DFT results

Si4O5N2 glass, reaction Si-O + HBr → Si-Br + H-O of one molecule with one Si-O bond, at a typical Si–O–Si linkage of 149°, breaking bond 1.61 Å, target Si bonded to 3 O and 1 N, leaving O to 2 Si; transition-state theory on r2SCAN+rVV10 (remark: not checked against measurements; a learned potential made the glass; the attacked bond doesn't fully break; no tunnelling or back reaction); log₁₀ A (pre-exponential factor A in s⁻¹, with zero-point correction, 25 °C) 11.6; log₁₀ of the elementary-step rate constant in s⁻¹ once the molecule has reached the bond, at 400 °C 7.3; log₁₀ k_eff (effective rate per bond in s⁻¹, equilibrium with 1 bar gas, 400 °C) -12.3; log₁₀ A (pre-exponential factor A in s⁻¹, with zero-point correction, 400 °C) 12.3; log₁₀ of the elementary-step rate constant in s⁻¹ once the molecule has reached the bond, at 900 °C 9.6; log₁₀ k_eff (effective rate per bond in s⁻¹, equilibrium with 1 bar gas, 900 °C) -4.8